DFT results

compound  system  method  remark  Hirshfeld spin moment of Al [μ_B]  N↑ − N↓ [μ_B]
Al adatom on free-standing bicrystalline graphene with a pentagon-heptagon tilt boundary, θ = 21.8°  at its landing site  r2SCAN+rVV10  the spin state depends on the k-mesh  0.01  0.51